Simulation summary

| compound | space group | theory | net spin moment [Bohr magnetons per atom] |
|---|---|---|---|
| monoclinic MgCa5Li8Si4N12 | C2/m, monoclinic | r2SCAN meta-GGA | 0.0 |
| rhombohedral BiTl3Se3 | R3m, rhombohedral | r2SCAN meta-GGA | 0.0 |
| cubic Ir6Mg2B | Fm-3m, cubic | r2SCAN meta-GGA | 0.0 |
| tetragonal PdNb | P4/mmm, tetragonal | r2SCAN meta-GGA | 0.0 |
| Ca23GeSb8(BO3)8 | P3 | r2SCANh | 0.0 |
| orthorhombic cobalt oxide hydroxide (CoO(OH)) | Pnma, orthorhombic | r2SCAN+U | 0.0 |
| orthorhombic IrY3Ge2 | Cmcm, orthorhombic | r2SCAN meta-GGA | 0.0 |
| orthorhombic ZrAlF7 | Cmme, orthorhombic | r2SCAN meta-GGA | 0.0 |